DFT (LDA) gives the RP-type layered perovskite Ca<sub>2</sub>SnO<sub>4</sub> (under stress-free conditions) (remark: not checked against measurements) an energy relative to 1 perovskite CaSnO3 + 1 rock-salt CaO of 153.0 meV per formula unit.